Simulation summary

| Crystal | Symmetry | System | Theory | Result |
|---|---|---|---|---|
| orthorhombic intermetallic AcPt2Pb | Pmma, No. 51 | - | r²SCAN | zz component of the Ac electric-field-gradient tensor in its principal axis system -14.0 ×10²¹ V/m²; EFG asymmetry (Ac) 0.78; zz component of the Pb electric-field-gradient tensor in its principal axis system -29.8 ×10²¹ V/m²; EFG asymmetry (Pb) 0.86 |
| Ag3Sc3HfS8 | C2/m | - | r²SCAN | elastic stiffness C11 135 GPa; elastic stiffness C12 37.2 GPa; elastic stiffness C13 52.1 GPa; elastic stiffness C22 111 GPa; elastic stiffness C23 26.7 GPa; elastic stiffness C33 86.8 GPa |
| La2Pd6AlB | R-3m | - | r²SCAN | occupation n_3p per Al atom 2.2; occupied Al 3p band center relative to the Fermi level -2.78 eV; occupation n_2p per B atom 2.5; occupied B 2p band center relative to the Fermi level -4.46 eV |
| hexagonal S8SbTa3 | P63mc, No. 186 | 121Sb Mössbauer effect | r²SCAN | Sb isomer shift relative to InSb -6.71 mm/s; Mössbauer quadrupole coupling of antimony 1.40 mm/s; zz component of the Sb electric-field-gradient tensor in its principal axis system -3.20 ×10²¹ V/m²; EFG asymmetry (Sb) 0.00 |
| tetragonal Sr2Pt4GaAs3 (strontium platinum gallium arsenide) | P-4m2, No. 115 | - | r²SCAN | Fermi-level DOS including spin-orbit effects 0.51 per eV per atom |
| rhombohedral SrMn3I8 (strontium manganese iodide) | R-3m, No. 166 | - | r2SCAN+U+rVV10 | magnetic moment 0.00 μB/atom |
| hexagonal intermetallic LiAu3Sn4 | P63mc, No. 186 | - | r²SCAN | imaginary part of the interband dielectric function at 0.5 eV 74; imaginary part of the interband dielectric function at 0.75 eV 91; imaginary part of the interband dielectric function at 1 eV 50; imaginary part of the interband dielectric function at 1.25 eV 50; imaginary part of the interband dielectric function at 1.5 eV 42; imaginary part of the interband dielectric function at 2 eV 29 |
| tetragonal intermetallic VRuIr2 | P4/mmm, No. 123 | - | r²SCAN | reflectance trough wavelength 630 nm; reflectivity at the bottom of the spectral dip 65 % |